Computed values

## RuNiSi2 (space group Pmn21), neutral Ru-on-Ni antisite, 32-atom cell, from the pure elements
GGA-PBE results
defect formation energy: 0.39 eV